DFT results

## monoclinic HfO2 (space group P21/c), Ca_{Hf}–F_{i}, M_tot = 1 μ_B at q = -2, M_tot = 0 μ_B at q = -3, metastable state at q = -2
HISS results
remark: one charge is never the lowest (negative U); the host also self-traps holes; from an extrapolated curve; such barriers missed their lab check, and real ones can be far lower
classical capture barrier from the configuration-coordinate curves (hole capture at charge -3): 0.10 eV

## β-Ga2O3 (space group C2/m), F on O's site next to a vacancy of Ga, on the Ga site with 4 O neighbours at a mean 1.84 Å and the O site with 3 Ga neighbours at a mean 1.91 Å, net spin 1 μB at charge -1 and 0 μB at charge -2, in a metastable form at charge -2
DD-r2SCAN results
remark: such barriers missed their lab check, and real ones can be far lower
classical capture barrier from the configuration-coordinate curves (electron capture at charge -1): 0.23 eV
Marcus capture barrier (electron capture at charge -1): 0.22 eV

## HfZrO4 (space group Pc), S on O's site, on the O site with 2 Hf + 1 Zr neighbours at a mean 2.11 Å, net spin 1 μB at charge +3 and 0 μB at charge +2, in a metastable form at charge +2
DD-r2SCAN results
remark: one charge is never the lowest (negative U); the carrier changes its orbital on the way; the host also self-traps holes; from an extrapolated curve; such barriers missed their lab check, and real ones can be far lower
classical capture barrier from the configuration-coordinate curves (hole capture at charge +2): 0.00 eV